DFT results

amorphous InGaZnO4, O atom (bonded to 3 Ga; to 1 In and 3 Ga without the defect; 2.79 Å from the defect) at an O vacancy (charge +2; the missing O was bonded to 1 In, 1 Ga and 1 Zn; nearest metals Ga at 2.3 Å, In at 2.5 Å, Zn at 2.7 Å, Ga at 2.7 Å and Ga at 3.2 Å) by DFT (r2SCAN) (remark: such values missed their lab check; a learned potential made the glass) -> NQCC C_Q for ¹⁷O 3.77 MHz, EFG asymmetry parameter η 0.62